Computed values

Q: What does GGA-PBEsol give for the band of the Si-O stretch of OH bonded to Si (the higher in wavenumber of 2 such; one mode per cell) at the reacting site after the step O-Hf(C5H5)2Cl* + H2O → O-Hf(C5H5)2(OH)* + HCl (earlier: HfCp2Cl2 binds at O-H and loses Cl as HCl) on α-cristobalite SiO2(101) with 4.9 single silanols per nm² (1.6 nm² cell) (remark: not checked against measurements; another conformer than in r2SCAN+rVV10; the product may have lower forms)?
A: The infrared intensity (per cell, field normal to the surface) is 47 km/mol.